{"compound": "Al-terminated θ-CuAl2(110) under a thin melt-quenched TiN layer", "system": "layer of 44 atoms per nm², mean of 2 samples, cut with its top layer 1.35 Å above the next (Al) layer, termination variant 1, 163 Å² surface cell", "method": "r2SCAN meta-GGA", "remark": "not checked against measurements; a learned potential made the layer; so thin a layer can crystallize, which makes the result depend on the cell", "fraction of reflected electrons that keep their in-plane wavevector": 0.26, "fraction of electrons reflected into another band": 0.49}
{"compound": "fcc Ir(111) capped with a thin melt-quenched Al2O3 layer", "system": "49 atoms/nm² layer, averaged over 2 samples, 102 Å² surface cell", "method": "r2SCAN meta-GGA", "remark": "not checked against measurements; a learned potential made the layer", "fraction of reflected electrons that keep their in-plane wavevector": 0.44, "fraction of electrons reflected into another band": 0.50}
{"compound": "C54 TiSi2(001) with 3.8 Cl atoms per nm², deposited at random and annealed", "system": "mean of 2 samples, 157 Å² surface cell, with a the shortest axis and c the longest", "method": "r2SCAN meta-GGA", "remark": "not checked against measurements; the bare face reconstructs in this cell; the samples are probably one ordered structure", "fraction of reflected electrons that keep their in-plane wavevector": 0.75, "fraction of electrons reflected into another band": 0.31}
{"compound": "annealed hcp Ru(0001) surface with 7.9 randomly deposited Ti atoms per nm²", "system": "arithmetic mean, n = 2 samples, simulation cell 101 Å² in area", "method": "r2SCAN meta-GGA", "remark": "not checked against measurements; the added atoms have clustered; the samples are probably one ordered structure", "fraction of reflected electrons that keep their in-plane wavevector": 0.29, "fraction of electrons reflected into another band": 0.50}
{"compound": "P21/m AuAl(010) under a thin melt-quenched Al2O3 layer", "system": "layer of 50 atoms per nm², mean of 2 samples, 160 Å² surface cell, cell with β = 92°", "method": "r2SCAN meta-GGA", "remark": "not checked against measurements; a learned potential made the layer; a wider cell would probably scatter more", "fraction of reflected electrons that keep their in-plane wavevector": 0.40, "fraction of electrons reflected into another band": 0.55}
{"compound": "P21/m AuAl(010) with one adsorbed C atom per cell", "system": "160 Å² surface cell, cell with β = 92°", "method": "r2SCAN meta-GGA", "remark": "not checked against measurements; includes a change of the whole surface's reconstruction; a wider cell would probably scatter more", "fraction of reflected electrons that keep their in-plane wavevector": 0.64, "fraction of electrons reflected into another band": 0.35}
{"compound": "fcc Rh(111) surface with one Cl adatom per surface cell", "system": "A = 100 Å² per surface cell", "method": "r2SCAN meta-GGA", "remark": "not checked against measurements", "fraction of reflected electrons that keep their in-plane wavevector": 0.74, "fraction of electrons reflected into another band": 0.37}
{"compound": "H adsorbed on Si-terminated NiSi(001) (MnP structure, one adatom per cell)", "system": "(Ni) subsurface layer 0.59 Å below the top layer as cut, in-plane cell area 103 Å²", "method": "r2SCAN meta-GGA", "remark": "not checked against measurements; the bare face reconstructs in this cell", "fraction of reflected electrons that keep their in-plane wavevector": 0.66, "fraction of electrons reflected into another band": 0.34}
{"compound": "CsCl-type RuAl(110) + 1 adsorbed F atom per cell", "system": "A = 101 Å² per surface cell", "method": "r2SCAN meta-GGA", "remark": "not checked against measurements", "fraction of reflected electrons that keep their in-plane wavevector": 0.80, "fraction of electrons reflected into another band": 0.35}
{"compound": "fcc Cu(110) capped with a thin melt-quenched TaN layer", "system": "44 atoms/nm² layer, averaged over 2 samples, 108 Å² surface cell", "method": "r2SCAN meta-GGA", "remark": "not checked against measurements; a learned potential made the layer", "fraction of reflected electrons that keep their in-plane wavevector": 0.18, "fraction of electrons reflected into another band": 0.00}
{"compound": "fcc Rh(100) under a thin melt-quenched Rh2O3 layer", "system": "layer of 43 atoms per nm², mean of 2 samples, 116 Å² surface cell", "method": "r2SCAN meta-GGA", "remark": "not checked against measurements; a learned potential made the layer", "fraction of reflected electrons that keep their in-plane wavevector": 0.24, "fraction of electrons reflected into another band": 0.51}
{"compound": "S adsorbed on Al-terminated NiAl(100) (CsCl structure, one adatom per cell)", "system": "A = 131 Å² per surface cell", "method": "r2SCAN meta-GGA", "remark": "not checked against measurements", "fraction of reflected electrons that keep their in-plane wavevector": 0.81, "fraction of electrons reflected into another band": 0.03}